r2SCAN+rVV10 gives Ba6Pd2Ge [Fmmm] an electric field gradient V<sub>zz</sub> at Pd of 1.30 ×10²¹ V/m², a η of the EFG at Pd of 0.70, a magnitude of e²qQ/h at the Pd site of 20.7 MHz, a highest pure quadrupole resonance frequency of palladium of 5.77 MHz, an electric field gradient V<sub>zz</sub> at Ge of -2.73 ×10²¹ V/m² and a η of the EFG at Ge of 0.96.

DFT (r2SCAN) predicts that orthorhombic ScCu<sub>2</sub>Zn<sub>5</sub> [Immm, #71] (remark: metallic, and in good metals electrons carry most of the heat) has a K/G of 2.58, a longitudinal wave velocity of 4.47 km s⁻¹, a transverse elastic wave velocity v<sub>t</sub> of 2.26 km s⁻¹, a Debye sound velocity v<sub>D</sub> of 2.53 km s⁻¹, a Debye temperature of 309 K and a theoretical minimum κ<sub>L</sub> of 0.84 W/(m K).

DFT (r2SCAN) predicts that orthorhombic SrScAsH<sub>2</sub> [Cmcm, #63] has an α<sub>s</sub> (opaque sample) of 70 %, a visible light transmission (VLT) through a 10 nm film of 48 %, a width of the energy range where the principal components of Re ε differ in sign of 0.00 eV and a mean imaginary part of the interband dielectric function from 800 to 2500 nm of 3.9.

r2SCAN+U gives Ca2ZrVO6 [C2/m] an electron occupation of the 4d subshell per zirconium atom of 1.9, a band center ε_4d − E<sub>VBM</sub> of occupied Zr states of -4.35 eV, an electron occupation of the 3d subshell per vanadium atom of 2.9, a band center ε_3d − E<sub>VBM</sub> of occupied V states of -3.60 eV, an electron occupation of the 2p subshell per oxygen atom of 5.1 and a band center ε_2p − E<sub>VBM</sub> of occupied O states of -3.34 eV.

DFT (r2SCAN) predicts that tetragonal MnRhCuAu [I-4m2, #119] has an electron occupation of the 3d subshell per manganese atom of 5.5, an E<sub>F</sub>-referenced center of mass of the occupied Mn 3d partial DOS of -2.90 eV, an electron occupation of the 4d subshell per rhodium atom of 8.6, an E<sub>F</sub>-referenced center of mass of the occupied Rh 4d partial DOS of -1.95 eV, an electron occupation of the 3d subshell per copper atom of 9.8 and an E<sub>F</sub>-referenced center of mass of the occupied Cu 3d partial DOS of -2.44 eV.

DFT (r2SCAN) gives SrScGe [P4/nmm] an interband part of Im ε(ω) at a photon energy of 3 eV of 11 and an interband part of Im ε(ω) at a photon energy of 5 eV of 5.3.

DFT (r2SCAN) gives tetragonal Sc<sub>5</sub>SnSi<sub>2</sub> [I4/mcm, #140] an average Bader volume per Sc atom of 13.8 Å3, an average Bader volume per Sn atom of 40.9 Å3 and an average Bader volume per Si atom of 28.7 Å3.

DFT (r2SCAN) gives tetragonal Rh<sub>3</sub>AgZn<sub>4</sub> [P4/mmm, #123] a real part of the dielectric function at 633 nm of -4.9 and an imaginary relative permittivity (2nk) at 633 nm of 18.

DFT (r2SCAN) predicts that monoclinic CsNi(SCN)<sub>3</sub> [P2<sub>1</sub>/c, #14] has an electric field gradient V<sub>zz</sub> at Cs of -3.73 ×10²¹ V/m², a η of the EFG at Cs of 0.58, a magnitude of e²qQ/h at the Cs site of 0.310 MHz and a highest pure quadrupole resonance frequency of cesium of 0.064 MHz.

r2SCAN+rVV10 gives trigonal AcUZrS<sub>6</sub> [P-31c, #163] an effective mass of electrons in the (001) plane of 4.8 mₑ.

DFT (r2SCAN) predicts that tetragonal Ni<sub>3</sub>RuGa<sub>4</sub> [P4/mmm, #123] has a distance between the nearest nickel and gallium atoms of 2.49 angstrom and a distance between the nearest ruthenium and gallium atoms of 2.56 angstrom.

r2SCAN+rVV10 gives trigonal CsCuIF [P3m1, #156] an electric field gradient V<sub>zz</sub> at Cs of 4.86 ×10²¹ V/m², a η of the EFG at Cs of 0.00, a magnitude of e²qQ/h at the Cs site of 0.403 MHz, a highest pure quadrupole resonance frequency of cesium of 0.086 MHz, an electric field gradient V<sub>zz</sub> at Cu of -4.03 ×10²¹ V/m² and a η of the EFG at Cu of 0.00.

DFT (r2SCAN) gives Sc4Co2Rh [R-3m] a distance between the nearest scandium and cobalt atoms of 2.67 angstrom and a distance between the nearest scandium and rhodium atoms of 2.75 angstrom.

DFT (r2SCAN) gives monoclinic Y<sub>4</sub>Al<sub>5</sub>Si<sub>2</sub> [P2/m, #10] an electric field gradient V<sub>zz</sub> at Si of -1.85 ×10²¹ V/m² and a η of the EFG at Si of 0.51.

DFT (r2SCAN) predicts that hexagonal NdPtSn [P-62m, #189] has an average Bader charge of Nd of 1.57 e, an average Bader charge of Pt of -1.60 e and an average Bader charge of Sn of 0.03 e.

DFT (r2SCAN) gives orthorhombic La<sub>2</sub>AlGe<sub>3</sub> [Imm2, #44] an electron occupation of the 5d subshell per lanthanum atom of 2.2, an E<sub>F</sub>-referenced center of mass of the occupied La 5d partial DOS of -2.35 eV, an electron occupation of the 4f subshell per lanthanum atom of 0.2, an E<sub>F</sub>-referenced center of mass of the occupied La 4f partial DOS of -1.66 eV, an electron occupation of the 3p subshell per aluminum atom of 2.0 and an E<sub>F</sub>-referenced center of mass of the occupied Al 3p partial DOS of -3.43 eV.

r2SCAN+rVV10 predicts that monoclinic AgV<sub>4</sub>S<sub>8</sub> [Pm, #6] has a distance between the nearest vanadium and sulfur atoms of 2.33 angstrom and a distance between the nearest silver and sulfur atoms of 2.38 angstrom.

DFT (r2SCAN) gives monoclinic La<sub>3</sub>Pd<sub>3</sub>Ge<sub>8</sub> [C2/m, #12] a real part of the dielectric function at 633 nm of -0.65 and an imaginary relative permittivity (2nk) at 633 nm of 23.

r2SCAN+rVV10 gives tetragonal ordered Sr<sub>0.5</sub>Ca<sub>0.5</sub>Te<sub>2</sub> [P4/nbm, #125] a shear modulus of 23.9 GPa, a modulus of elasticity of 59.5 GPa, a lateral contraction ratio ν of 0.25, a density of 5.41 g/cm3, a bulk modulus of 38.4 GPa and a universal anisotropy index A^U of 1.3.

r2SCAN+rVV10 predicts that monoclinic Cs<sub>2</sub>Nd<sub>2</sub>PaSe<sub>6</sub> [C2/m, #12] has an energy separation to the next valence band of the same spin of 1.78 eV and an energy separation between the spin-up and spin-down valence-band maxima of 1.79 eV.

DFT (r2SCAN) predicts that tetragonal LaC<sub>2</sub> [I4/mmm, #139] has a dip position in the reflection spectrum of 450 nm and a reflectivity at the dip wavelength of 7 %.

DFT (r2SCAN) predicts that orthorhombic LaPd<sub>2</sub>Au<sub>10</sub> [Fmmm, #69] has a cell volume per atom of 18.9 Å³ per atom.

hybrid DFT (HSE06) predicts that monoclinic ordered K<sub>1.5</sub>Na<sub>0.5</sub>MoO<sub>4</sub> [C2/c, #15] has a computed bandgap energy of 5.98 eV.

DFT (r2SCAN) gives NaTaO3 [Cmcm] a cohesive energy per atom with spin-orbit coupling (SOC) of 6.32 eV/atom.